ordered Mo0.5W0.5O3 (P4/n, tetragonal) by rev-vdW-DF2 (remark: doubtful: the cell and its end members may not have kept one structure) -> energy of mixing from WO3 and MoO3 in the P4/ncc structure 5.204 meV/atom